With HSE06-D3(BJ)//r2SCAN+rVV10, we obtain for an inhibitor layer of hexamethyldisilazane (bound by SiMe3(NHSiMe3) + H* → SiC3H9* + SiC3H11N) on a-HfO2 (6.7 OH/nm²) (1.19 nm² supercell) (remark: r2SCAN+rVV10 missed its lab check on layers' densities and losses; one patch of a glass that a learned potential made; this layer may not form) a reaction energy per newly adsorbed molecule as the surface density rises from 0 to 0.8 molecules/nm² of -0.87 eV, a reaction energy per newly adsorbed molecule as the surface density rises from 0.8 to 1.7 molecules/nm² of -1.00 eV, a reaction energy per newly adsorbed molecule as the surface density rises from 1.7 to 2.5 molecules/nm² of -0.66 eV and a reaction energy per newly adsorbed molecule as the surface density rises from 2.5 to 3.3 molecules/nm² of -0.37 eV.